Computed values

Q: What does DFT-r2SCAN give for the Zr₂CoRu (211) surface [Fm3̄m, cubic]?
A: The surface formation energy is 2.21 J m⁻².

Task: estimate the DFT-r2SCAN result for L12 HfPt₃.
Answer: weighted surface energy of the Wulff shape 2.02 J m⁻², Wulff shape flatness 1, elongation of the equilibrium crystal habit 1, ECS sphericity 0.91 and formation energy E_f of 5 nm NPs -0.877 eV per atom

Q: What does DFT-r2SCAN give for Ti₅V₂B₆C₃ [Cmmm, orthorhombic]?
A: The theoretical density is 4.92 g/cc, the formation energy ΔEcp relative to the most competing phases is 39 meV per atom, the cohesive energy is 6.77 eV per atom and the Fermi-level density of states is 0.30 per eV per atom.

Q: What does DFT-r2SCAN give for NbCoCuIn [F4̄3m, cubic]?
A: The theoretical density is 9.25 g/cc, the formation energy ΔEcp relative to the most competing phases is 90 meV per atom, the cohesive energy is 4.37 eV per atom and the Fermi-level density of states is 0.16 per eV per atom.

Q: What does r²SCAN+U give for FeGa₇(BAs₄O₁₆)(AsO₄)₅ [P1, triclinic]?
A: The G is 24 GPa and the elastic modulus is 59 GPa.

Task: estimate the DFT-r2SCAN result for Li2Pt6Ru3IrO12 [P312].
Answer: net spin moment 0.05 μB/atom

Q: What does DFT-r2SCAN give for MgTiN₂ [P4/nmm, tetragonal]?
A: The net spin moment is 0.00 μB/atom.

Task: estimate the r²SCAN (on a learned potential's structures, which DFT didn't relax again where its forces were small, with any size correction from that potential's own relaxations) result for pseudowollastonite-type SrSiO₃.
Answer: migration energy Em for 3D diffusion of H_i 0.97 eV

Task: estimate the r²SCAN+rVV10 result for Li7Ag2As3 [P63cm].
Answer: atomic volume 16.4 Å3/atom

Task: estimate the DFT-r2SCAN result for Mn₂Pd₉I [P4̄m2, tetragonal].
Answer: atomic volume 16.8 Å3/atom

Task: estimate the DFT-HSE06 result for K₂O₂ [Cmce, orthorhombic].
Answer: theoretical minimum direct band gap 4.25 eV

Task: estimate the r²SCAN+rVV10 result for MgHgSeS [R3m].
Answer: incompressibility 55 GPa

Task: estimate the DFT-r2SCAN result for Re₃MnIr₄ [Pmma, orthorhombic].
Answer: largest atom-resolved magnetic moment 3.53 μB, μ_0M_s 0.00 T, unsigned degree of spin polarisation at EF 0.00 % and ferromagnetic stabilization energy relative to the lowest competing magnetic order -281 meV per magnetic atom

Task: estimate the DFT-r2SCAN result for PbTcO₃ [P31c, trigonal].
Answer: theoretical density 8.59 g/cc, formation energy ΔEcp relative to the most competing phases 44 meV per atom and cohesive energy 4.99 eV per atom

Q: What does DFT-r2SCAN give for RbSnP [P6₃mc, hexagonal]?
A: The heat of formation is -0.43 eV per atom.

Q: What does r²SCAN+rVV10 give for Na₄(BH₄)₃Br [P4̄2m, tetragonal]?
A: The G is 14 GPa and the elastic modulus is 36 GPa.

Task: estimate the DFT-r2SCAN result for Ca₂WTeO₈ [P2/c, monoclinic].
Answer: heat of formation -2.40 eV per atom

Task: estimate the DFT-r2SCAN result for MnRu₂Ga₃ [P4/mmm, tetragonal].
Answer: net spin moment 0.00 μB/atom

Q: What does r²SCAN+rVV10 give for the VO₂F (010) surface [Pcca, orthorhombic]?
A: The surface formation energy is 0.22 J m⁻².

Task: estimate the DFT-r2SCAN result for YCu₈ [R3̄m, rhombohedral].
Answer: atomic volume 13.5 Å3/atom

Q: What does DFT-r2SCAN give for ZnP₂ [Pna2₁, orthorhombic]?
A: The net spin moment is 0.00 μB/atom.

Task: estimate the DFT-r2SCAN result for Y2Ti3O9 [Pnma].
Answer: atomic volume 11.9 Å3/atom

Task: estimate the DFT-HSE06 result for CsLa₃SnTe₃ [P2₁/m, monoclinic].
Answer: theoretical bandgap 0.15 eV

Task: estimate the DFT-r2SCAN result for the Na₃PtAg₂Sn₃ (100) surface [Cmc2₁, orthorhombic].
Answer: work function 3.83 eV

Task: estimate the DFT-r2SCAN result for TaO(AsO₄) [Cmc2₁, orthorhombic].
Answer: heat of formation -2.23 eV per atom

Task: estimate the r²SCAN+rVV10 result for MgTe [P42/mnm].
Answer: theoretical density 3.63 g/cc, formation energy ΔEcp relative to the most competing phases 38 meV per atom and cohesive energy 3.15 eV per atom
In the lab, MgTe (phase not stated) shows a cohesive energy of 571 kJ/mol (heats of formation). In the lab, MgTe (wurtzite, P63mc) shows a density of 3.85 g/cm³.

Q: What does DFT-r2SCAN give for Ag₆PtF₁₂ [R3̄, rhombohedral]?
A: The elongation of the equilibrium crystal habit is 1, the Wulff shape flatness is 1.27, the largest {hkl} Wulff area fraction is 34 %, the weighted surface energy of the Wulff shape is 0.28 J m⁻², the formation energy E_f of 5 nm NPs is -1.322 eV per atom and the ECS sphericity is 0.88.

Task: estimate the r²SCAN+U result for Na3Dy4Cu24BeO32 [R3].
Answer: atomic volume 10.6 Å3/atom

Q: What does DFT-r2SCAN give for Zr₅Sb₃N [P6₃/mcm, hexagonal]?
A: The heat of formation is -1.05 eV per atom.

Task: estimate the DFT-r2SCAN result for the Zn₂BPN₄ (112) surface [I4̄, tetragonal] (remark: may be polar).
Answer: surface formation energy 2.29 J m⁻²

Q: What does r²SCAN+rVV10 with independent particles and HSE06's gap, at long wavelengths give for CuAlF₆ [R3̄, rhombohedral] (gap: HSE06, wavelength: 589, thickness: 500)?
A: The zero-frequency IPA refractive index n(0) is 1.66 and the long-wavelength birefringence in the independent-particle approximation is 0.021.

Task: estimate the DFT-r2SCAN result for YBe2B13 [C2/m].
Answer: net spin moment 0.00 μB/atom